Calculated properties

Within rev-vdW-DF2//r²SCAN+rVV10, SiF4 adsorbate on the (110) face of fluorinated rutile TiO2, 5.2 terminal F/nm² and 5.2 bridging F/nm² (adsorbed as the whole molecule, 0.87 per square nanometre) (remark: not checked against measurements; depends on the slab's thickness; the surface is metastable, as it has a lower form) is found to have an Ead (negative values indicate attraction to the surface) of -0.19 eV.
Within r²SCAN+rVV10//rev-vdW-DF2, Al(CH3CH(CH2)CH3)3 adsorbed on Al-terminated θ-CuAl2(001) (remark: the same calculation in rev-vdW-DF2 missed its lab check; some starts fell apart, so it may be short-lived) is found to have an adsorption energy, with more negative values meaning stronger binding of -1.38 eV and an energy of formation from Al(s), CH4(g) and H2(g) of 7.38 eV.
SiH3Cl adsorbed on hydroxylated monoclinic ZrO2(-111), with 4.5 bridging OH per nm² (coverage 0.75 per nm², intact) was studied in RPBE-D3//r²SCAN+rVV10 (remark: not checked against measurements; a bond of the surface opens), where its Ead (negative values indicate attraction to the surface) equals -1.09 eV.
CH3F adsorbed on the clean Cu(111) surface (adsorbed as the whole molecule, 1.14 per square nanometre) was studied in vdW-DF2 (remark: the same calculation in r2SCAN+rVV10 missed its lab check), where its Ead (negative values indicate attraction to the surface) equals -0.20 eV.
Within rev-vdW-DF2//r²SCAN+rVV10, pyridine adsorbed on a free monolayer of h-BN (adsorbed as the whole molecule, 0.74 per square nanometre) (remark: not checked against measurements) is found to have an Ead (negative values indicate attraction to the surface) of -0.41 eV.
Within ωB97M-V//r²SCAN+rVV10, SiF4 adsorbed on bare InP(110) (coverage 0.68 per nm², intact) (remark: the same calculation in r2SCAN+rVV10 missed its lab check) is found to have an Ead (negative values indicate attraction to the surface) of -0.48 eV.
Within HSE06-D3//r²SCAN+rVV10, Hf(NEtMe)4 adsorbed on Si(111), with one H on each top Si atom (adsorbed as the whole molecule, 0.65 per square nanometre) (remark: not checked against measurements) is found to have an Ead (negative values indicate attraction to the surface) of -0.81 eV.
Within rev-vdW-DF2, PhSH adsorbed on TiN(111), with a full layer of NH in the places of the next N (adsorbed as the whole molecule, 1.08 per square nanometre) (remark: not checked against measurements; an idealized termination) is found to have an Ead (negative values indicate attraction to the surface) of -0.52 eV.
Within rev-vdW-DF2, CH3CHCH2 adsorbed on Ru(0001) (remark: this method missed its lab check) is found to have an adsorption energy, with more negative values meaning stronger binding of -1.45 eV and a formation energy relative to CH4(g) and H2(g) of 1.38 eV.
atomic Cl adsorbed on θ-TaN(0001), with a full layer of NH in the places of the next N (coverage 1.12 per nm²) was studied in rev-vdW-DF2 (remark: not checked against measurements; an idealized termination), where its Ead (negative values indicate attraction to the surface) equals -2.48 eV and its binding energy relative to ½ Cl2 (negative = more stable than ½ Cl2) equals -1.06 eV.
Within RPBE-D3//r²SCAN+rVV10, RuCp2 adsorbed on amorphous SiO2 with 2.1 OSiMe3 and 2.1 OH per nm² (adsorbed as the whole molecule, 0.69 per square nanometre) (remark: not checked against measurements; distant slab atoms move, so it may depend on the cell's size; one small patch, and a learned potential made the glass; the surface is metastable, as it has a lower form) is found to have an Ead (negative values indicate attraction to the surface) of -0.77 eV.
Within rev-vdW-DF2, cyclo[C(CH2CH3)(SiH3)CHCHCHCH]/δ-Ni2Si(100), Ni-terminated (axes b < a < c) (remark: this method missed its lab check) is found to have an adsorption energy, with more negative values meaning stronger binding of -3.08 eV and a formation energy relative to CH4(g), SiH4(g) and H2(g) of 4.14 eV.
Within rev-vdW-DF2, BH3* on Ir(211) (remark: this method missed its lab check; some starts fell apart, so it may be short-lived) is found to have an adsorption energy, with more negative values meaning stronger binding of -2.45 eV.
Within RPBE-D3//r²SCAN+rVV10, clean alpha-phase Al2O3(0001) substrate after NH3 adsorption (adsorbed as the whole molecule, 0.73 per square nanometre) is found to have an Ead (negative values indicate attraction to the surface) of -1.58 eV.
clean p(2×2) Ge(100) with tilted (buckled) surface dimers and adsorbed HCOOH (adsorbed as the whole molecule, 0.78 per square nanometre) was studied in HSE06-D3//r²SCAN+rVV10 (remark: the same calculation in r2SCAN+rVV10 missed its lab check), where its Ead (negative values indicate attraction to the surface) equals -0.83 eV.
Within r²SCAN+rVV10//rev-vdW-DF2, AlF3 adsorbed on the (110) facet of Al3Ta with Al as the terminating layer (remark: the same calculation in rev-vdW-DF2 missed its lab check) is found to have an adsorption energy, with more negative values meaning stronger binding of -2.69 eV and an energy of formation from Al(s), HF(g) and H2(g) of -6.48 eV.
a H2 adsorbate on Al-terminated RuAl(100) bearing 14.9 F atoms nm⁻² (lateral cell area: 1.07 nm²) was studied in r²SCAN+rVV10//rev-vdW-DF2 (remark: the same calculation in rev-vdW-DF2 missed its lab check on clean surfaces; the surface itself rearranges), where its adsorption energy, with more negative values meaning stronger binding equals -0.06 eV and its ΔE_ads relative to the clean surface (positive = weaker adsorption) equals -0.01 eV.
Within HSE06-D3//r²SCAN+rVV10, SiCl4 adsorbed on diamond(111), with one H on each top C atom (coverage 1.14 per nm², intact) (remark: not checked against measurements) is found to have an Ead (negative values indicate attraction to the surface) of -0.41 eV.
Cl2 on the wurtzite ZnO(10-10) facet, hydroxylated with 3.0 terminal and 3.0 bridging OH per nm² and carrying 3.0 H2O per nm² (adsorbed as the whole molecule, 0.75 per square nanometre) was studied in r²SCAN+rVV10 (remark: not checked against measurements), where its Ead (negative values indicate attraction to the surface) equals -0.51 eV.
Within ωB97M-V//r²SCAN+rVV10, O2 on amorphous HfO2 with 6.7 OH/nm² (adsorbed as the whole molecule, 0.84 per square nanometre) (remark: not checked against measurements; one small patch, and a learned potential made the glass) is found to have an Ead (negative values indicate attraction to the surface) of -0.27 eV.
Within r²SCAN+rVV10, trisilylamine adsorbed on bare W(110) (adsorbed as the whole molecule, 0.88 per square nanometre) (remark: this method missed its lab check; partly dissociated, with a bond stretched by over 18%; at best metastable, as a reacted form is lower in r2SCAN+rVV10) is found to have an Ead (negative values indicate attraction to the surface) of -6.92 eV.
Within r²SCAN+rVV10//rev-vdW-DF2, SiH3N(CH3)2 adsorption on Si-terminated MnP-type RhSi(011), axes ordered b < a < c (remark: the same calculation in rev-vdW-DF2 missed its lab check; some starts fell apart, so it may be short-lived) is found to have an adsorption energy, with more negative values meaning stronger binding of -1.98 eV and a ΔE_form (ref. CH4(g), NH3(g), SiH4(g), H2(g)) of -0.13 eV.
MgCp2 adsorbed on bare rutile SnO2(110) (coverage 0.78 per nm², intact) was studied in RPBE-D3//r²SCAN+rVV10 (remark: not checked against measurements; partly dissociated, with a bond stretched by over 18%; depends on the slab's thickness), where its Ead (negative values indicate attraction to the surface) equals -2.75 eV.
Within rev-vdW-DF2//r²SCAN+rVV10, SiHMe3 adsorbed on bare Si0.5Ge0.5(100), with buckled dimers (p(2×2)) (adsorbed as the whole molecule, 0.82 per square nanometre) (remark: the same calculation in r2SCAN+rVV10 missed its lab check; one random arrangement of the alloy) is found to have an Ead (negative values indicate attraction to the surface) of -0.76 eV.
Within rev-vdW-DF2, adsorbed MoF5 on tetragonal MoSi2(112) (Si termination, 9.7 F/nm² preadsorbed) (lateral cell area: 1.24 nm²) (remark: this method missed its lab check on clean surfaces; the surface itself rearranges; the layer rearranges into a higher form than its reference, and a lower one may exist; an adsorbed state may be short-lived; it may split as it lands; may include a further rebuilding of the surface) is found to have an adsorption energy, with more negative values meaning stronger binding of -0.61 eV and a ΔE_ads relative to the clean surface (positive = weaker adsorption) of 2.14 eV.
Within rev-vdW-DF2, BH2Br adsorbed on Mo(321) (remark: this method missed its lab check; some starts fell apart, so it may be short-lived) is found to have an adsorption energy, with more negative values meaning stronger binding of -2.95 eV and a formation energy relative to BH3(g), HBr(g) and H2(g) of -3.80 eV.
Within RPBE-D3//r²SCAN+rVV10, N2 on unpassivated GaN(10-10) (adsorbed as the whole molecule, 1.01 per square nanometre) (remark: not checked against measurements) is found to have an Ead (negative values indicate attraction to the surface) of -0.17 eV.
NF3 adsorbed on amorphous Si3N4 with 4.3 NH2 and 4.3 NH per nm² (coverage 0.86 per nm², intact) was studied in ωB97M-V//r²SCAN+rVV10 (remark: not checked against measurements; one small patch, and a learned potential made the glass; the surface is metastable, as it has a lower form; at best metastable, as a reacted form is lower in r2SCAN+rVV10), where its Ead (negative values indicate attraction to the surface) equals -0.28 eV.
Si3H8 adsorbed on NiSi(111) exposing both Ni and Si atoms was studied in optB88-vdW//rev-vdW-DF2 (remark: the same calculation in rev-vdW-DF2 missed its lab check; some starts fell apart, so it may be short-lived), where its adsorption energy, with more negative values meaning stronger binding equals -0.67 eV and its formation energy relative to SiH4(g) and H2(g) equals -0.47 eV.
Within ωB97M-V//r²SCAN+rVV10, WCl5 on the fully Si–H terminated 4H-SiC(0001) surface (adsorbed as the whole molecule, 1.02 per square nanometre) (remark: not checked against measurements) is found to have an Ead (negative values indicate attraction to the surface) of -0.44 eV.
HCN adsorbed on NiAl(110) exposing both Al and Ni atoms was studied in optB88-vdW//rev-vdW-DF2 (remark: the same calculation in rev-vdW-DF2 missed its lab check), where its adsorption energy, with more negative values meaning stronger binding equals -1.16 eV and its formation energy relative to CH4(g), NH3(g) and H2(g) equals 1.93 eV.
Within RPBE//rev-vdW-DF2, H2 adsorbed on Al-terminated Al3Ti(110) (remark: the same calculation in rev-vdW-DF2 missed its lab check) is found to have an adsorption energy, with more negative values meaning stronger binding of 0.01 eV.